First-principles data

α-quartz germanium oxide [P3_121, trigonal], V_O-V_O associate / HSE (remark: v_O–v_O(+4) may not be converged) / metastable transition level ε(+4/+3) measured from the VBM 3.08 eV / metastable transition level ε(+4/+3) measured down from the CBM 2.47 eV
θ-aluminium oxide, Si_Al-V_O associate / r²SCAN / metastable transition level ε(+2/+1) measured from the VBM 1.12 eV / metastable transition level ε(−2/−3) measured from the VBM 5.35 eV
rhombohedral lanthanum aluminum oxide, N_O / PBE0 / metastable transition level ε(+3/+2) measured from the VBM 1.72 eV / metastable transition level ε(+2/+1) measured from the VBM 1.76 eV / metastable transition level ε(+1/0) measured from the VBM 1.64 eV
m-zirconium oxide, Cl_O-Ge_Zr associate / HSE / metastable transition level ε(+4/+3) measured from the VBM 0.11 eV
monoclinic hafnium dioxide [P2_1/c, monoclinic], Ba_Hf-C_O associate / r²SCAN (remark: Ba_Hf–C_O(-1) is lower with its parts further apart) / metastable acceptor ionization energy (0/−1) 2.41 eV